CH3CH on Ni-terminated δ-Ni2Si(100), indexed with b < a < c was studied in rev-vdW-DF2, where its adsorbate net charge from Bader charge analysis equals -0.75 e, its change in work function due to adsorption of one adsorbate per 1.05 nm² equals -0.22 eV and its wavenumber of the stiffest harmonic adsorbate mode equals 2984 cm⁻¹.